Computed values

[r²SCAN on r²SCAN+rVV10 geometries] OH-terminated α-cristobalite SiO2(101) bearing 4.9 single Si–OH groups per square nanometer, C atom (in C12H15HfO; bonded to 3 H and C; one of 2 alike) of the adsorbed product of the step O-Hf(MeCp)2(OMe)* + H2O + H2O → O-Hf(MeCp)2(OH)* + MeOH + H2O (earlier: Hf(MeCp)2Me(OMe) binds at O-H and loses Me as CH4), coverage 0.61 per nm² (remark: the product may have lower forms): Bader atomic charge q(C) in the electronic ground state = 0.07 e, final-state Bader charge of C, including the core-hole charge = -1.12 e, increase in the adsorbate's Bader electron population with the core hole (an overestimate of the charge transfer) = 0.07, highest minus lowest initial-state C 1s core-level shift (CLS) among like atoms = 0.35 eV
[r²SCAN on r²SCAN+rVV10 geometries] adsorbate-free Ru(0001), C atom (bonded to 2 H and 2 C; one of 2 alike) of intact adsorbed trimethyl(pyrrolidino)silane, coverage 0.99 per nm²: Bader atomic charge q(C) in the electronic ground state = 0.01 e
[r²SCAN on r²SCAN+rVV10 geometries] adsorbate-free Mo(110), C atom (in CO; bonded to O, and to 3 Mo of the surface) of the adsorbed product of the step W(CO)6 → W(CO)5* + CO*, coverage 0.89 per nm² (remark: the product may have lower forms): Bader atomic charge q(C) in the electronic ground state = 0.04 e, final-state Bader charge of C, including the core-hole charge = -0.54 e, increase in the adsorbate's Bader electron population with the core hole (an overestimate of the charge transfer) = 1.11
[r²SCAN on r²SCAN+rVV10 geometries] hydroxylated (-111) facet of m-HfO2 bearing 2.3 terminal and 2.3 bridging OH groups plus 2.3 adsorbed H2O per nm², C atom (in C2H3O2; bonded to 3 H and C) of reacted acetic acid (split into C2H3O2 (on Hf) and H (on O)), coverage 0.76 per nm² (remark: other products may be lower): Bader atomic charge q(C) in the electronic ground state = -0.02 e, final-state Bader charge of C, including the core-hole charge = -1.12 e, increase in the adsorbate's Bader electron population with the core hole (an overestimate of the charge transfer) = 0.13